DFT (r2SCAN) predicts that an In atom (with a share of the trapped electrons; neighbours O at 2.18, 2.18 and 2.45 Å; nearest metal Zn at 2.77 Å; 3.02 Å from the defect) at interstitial H (charge -1; as a hydroxyl; nearest metals Zn at 2.3 Å, Ga at 2.5 Å, In at 2.7 Å, In at 3.0 Å and Ga at 3.1 Å) in amorphous In-Ga-Zn oxide (In:Ga:Zn = 2:3:1) (remark: a learned potential made the glass; it may ionize in a larger cell; metals trap two of the electrons, and in HSE06 such forms are almost never as stable as charge +1; includes a lasting rearrangement of the glass) has an additional s electron count in the atom's sphere compared with its defect-free value of 0.31.
DFT (r2SCAN) gives an In atom (with a share of the trapped electrons; neighbours O at 2.11, 2.17, 2.24, 2.26 and 2.34 Å; nearest metal In at 2.91 Å; 2.42 Å from the defect) at an O vacancy holding one H (charge -1; as H on metal; the missing O was bonded to 4 In; nearest metals In at 2.0 Å, In at 2.2 Å, In at 2.3 Å, In at 2.4 Å and Zn at 3.3 Å) in a-InZnO (In:Zn = 5:1) (remark: a learned potential made the glass; it may ionize in a larger cell; metals trap two of the electrons, and in HSE06 such forms are almost never as stable as charge +1) an additional s electron count in the atom's sphere compared with its defect-free value of 0.04.
DFT (r2SCAN) gives a Ga atom (with a share of the trapped electrons; neighbours O at 1.87, 1.88 and 1.90 Å; nearest metal Ga at 2.46 Å; 1.63 Å from the defect) at an O vacancy (charge 0; the missing O was bonded to 3 Ga; nearest metals Ga at 1.5 Å, Ga at 1.6 Å, Ga at 2.1 Å, Ga at 3.6 Å and Ga at 3.7 Å) in a-GaZnO (Ga:Zn = 5:1) (remark: a learned potential made the glass) an additional s electron count in the atom's sphere compared with its defect-free value of 0.07.
DFT (r2SCAN) predicts that a Ga atom (with a share of the trapped electrons; neighbours O at 1.82, 1.98 and 1.99 Å; nearest metal Ga at 2.42 Å; 1.44 Å from the defect) at an O vacancy (charge 0; the missing O was bonded to 3 Ga; nearest metals Ga at 1.4 Å, Ga at 1.6 Å, Ga at 2.3 Å, In at 3.2 Å and In at 3.7 Å) in amorphous In-Ga oxide (In:Ga = 1:2) (remark: a learned potential made the glass; includes a lasting rearrangement of the glass) has an additional s electron count in the atom's sphere compared with its defect-free value of 0.10.
DFT (r2SCAN) gives an In atom (with a share of the trapped electrons; neighbours O at 2.17, 2.28, 2.29 and 2.44 Å; H at 2.02 Å; nearest metal In at 2.80 Å; 2.02 Å from the defect) at an O vacancy with one H 3.6 Å away (charge -1; as H on metal; the missing O was bonded to 2 In and 2 Zn; the metals nearest to the vacant site are In at 1.8 Å, In at 2.1 Å, Zn at 2.3 Å, Zn at 2.4 Å and In at 3.5 Å) in amorphous In-Ga-Zn oxide (In:Ga:Zn = 1:1:4) (remark: a learned potential made the glass; it may ionize in a larger cell; metals trap two of the electrons, and in HSE06 such forms are almost never as stable as charge +1) an additional s electron count in the atom's sphere compared with its defect-free value of 0.09.
DFT (r2SCAN) gives a Zn atom (with a share of the trapped electrons; neighbours O at 1.91, 1.99 and 1.99 Å; nearest metal In at 2.62 Å; 4.74 Å from the defect) at interstitial H (charge -1; as a hydroxyl; nearest metals Zn at 2.3 Å, Zn at 2.5 Å, Zn at 2.7 Å, In at 2.7 Å and In at 2.7 Å) in a-InZnO (In:Zn = 1:3) (remark: a learned potential made the glass; it may ionize in a larger cell; metals trap two of the electrons, and in HSE06 such forms are almost never as stable as charge +1) an additional s electron count in the atom's sphere compared with its defect-free value of 0.05.
DFT (r2SCAN) predicts that a Zn atom (with a share of the trapped electrons; neighbours O at 1.94, 1.97 and 2.00 Å; nearest metal Ga at 2.51 Å; 1.54 Å from the defect) at an O vacancy (charge 0; the missing O was bonded to 2 In and 1 Ga; nearest metals Zn at 1.5 Å, Ga at 1.8 Å, In at 2.2 Å, In at 2.4 Å and In at 3.7 Å) in amorphous In-Ga-Zn oxide (In:Ga:Zn = 1:2:1) (remark: a learned potential made the glass) has an additional s electron count in the atom's sphere compared with its defect-free value of 0.06.